HSE06-D3//r²SCAN+rVV10 run on pyridine adsorbed on GaAs(100)-(2×2), ending in As dimers with one H each, molecular adsorption, coverage 0.78 nm⁻² (remark: not checked against measurements) finished: adsorption energy (negative if bound) = -0.61 eV
RPBE//rev-vdW-DF2 run on SiHCl3 adsorbed on Si-terminated tetragonal MoSi2(112) precovered with 3.6 (Cp) per nm², 1.65 nm² cell (remark: the same calculation in rev-vdW-DF2 missed its lab check on clean surfaces; the search may have missed a lower arrangement of the layer) finished: adsorption energy E_ads (negative = bound) = 0.27 eV